First-principles data

According to Eliashberg theory (on r2SCAN's linear response, with PBEsol's spin-orbit correction), Ti3Ru2OsP3 (Amm2, #38) (spin-orbit: if heavy) has a superconducting temperature by isotropic Eliashberg theory of 17.9 K, a superconducting temperature by anisotropic Eliashberg theory in r2SCAN, with any correction for spin-orbit coupling of 17.4 K, an electron-phonon coupling λ of 1.56, a logarithmic mean energy of the phonons that couple in r2SCAN, with any correction for spin-orbit coupling of 13.3 meV, a Sommerfeld coefficient γ in r2SCAN, with any correction for spin-orbit coupling of 46.83 mJ/(mol K²) and a London penetration depth without defects in r2SCAN, with any correction for spin-orbit coupling of 124 nm.

At the isotropic Eliashberg theory in PBEsol level, HoRuB2 (Pnma, #62) shows a superconducting temperature by isotropic Eliashberg theory of 16.6 K.

At the Eliashberg theory (on r2SCAN's linear response, with PBEsol's spin-orbit correction) level, Hf5Si3 (P6_3/mcm, #193) (spin-orbit: if heavy) shows a superconducting temperature by isotropic Eliashberg theory of 0.0 K, a superconducting temperature by anisotropic Eliashberg theory in r2SCAN, with any correction for spin-orbit coupling of 0.0 K, an electron-phonon coupling λ of 0.28, a logarithmic mean energy of the phonons that couple in r2SCAN, with any correction for spin-orbit coupling of 15.9 meV, a Sommerfeld coefficient γ in r2SCAN, with any correction for spin-orbit coupling of 8.90 mJ/(mol K²) and a product of λ and the phonons' mean square energy in r2SCAN, with any correction for spin-orbit coupling of 116 meV².

According to isotropic Eliashberg theory in r2SCAN, YScSe2 (R3m, #160) has a superconducting temperature by isotropic Eliashberg theory of 0.0 K.